[r²SCAN+D4] monoclinic Ge₂P₂S₆ (space group P2₁/c, #14): cell volume per atom = 23 Å³ per atom
[r2SCAN] hexagonal Mg₂Ti₂AlB₁₀ (space group P6/mmm, #191): cell volume per atom = 9 Å³ per atom
[r2SCAN] CaZnPH (space group P3m1): hole effective mass in the heaviest direction = 0.49 m_e, valence-band DOS effective mass = 0.42 m_e, VB1–VB2 splitting at the VBM = 0.39 eV, closest approach in energy of the top valence band to the next lower band around the VBM = 0.32 eV
[r²SCAN+rVV10] tetragonal ReTc₅Sn₂As₁₂ (space group P4̄2m, #111): magnetic moment = 0.0 μB/atom
[r2SCAN] tetragonal ThGeO₄ (thorium orthogermanate) (space group I4₁/amd, #141): αV KT (r2SCAN, 300 K) = 1.18 MPa/K
[r²SCAN, for the best-conducting or the mean polarisation] tetragonal BaCdPb₃ (space group I4mm, #107): lowest plasmon energy (best-conducting or mean polarization) = 10.01 eV
[r2SCAN] hexagonal CaBeSi (space group P6̄m2, #187): bulk resistivity at room temperature = 34 uOhm cm
[r2SCAN] monoclinic ordered Mg₀.₅Zn₀.₅O₂ (space group P2/m, #10): ΔEf = -1.4 eV/atom
[r2SCAN] RbInO2 (space group R-3m): CBM effective mass = 0.31 m_e
[r2SCAN] tetragonal Li₂Ni₄AlSi (space group P4/mmm, #123): ρ = 5.87 g cm⁻³, decomposition energy (negative if stable) = 4 meV per atom, E_coh = 4.18 eV/atom, DOS(EF) = 0.49 per eV per atom
[r²SCAN+rVV10] tetragonal MgIn₂Te₄ (magnesium indium telluride) (space group I4̄2m, #121): frequency of the softest optical mode at the Brillouin-zone center = 49 cm-1, maximum phonon frequency ω_max at Γ (with NAC) = 267 cm-1
[linear response in PBEsol] cubic Ti₂MoHg (space group Fm3̄m, #225): electron-phonon coupling constant λ = 0.35
[r²SCAN, for one domain at 0 K] trigonal SmSiBO₅ (space group P3₁, #144): absolute c-axis piezoelectric strain coefficient d33 = 1.2 pC/N
[r²SCAN+rVV10] monoclinic ScIBr (space group C2/m, #12), no spin: cell volume per atom = 30 Å³ per atom
[TASK] cubic LiZnP (lithium zinc phosphide) (space group F4̄3m, #216): calculated energy difference ΔEg between the smallest direct and fundamental band gaps in TASK = 0.84 eV
[r2SCAN] orthorhombic NaAuSn (space group Pnma, #62): magnetic moment = 0.0 μB/atom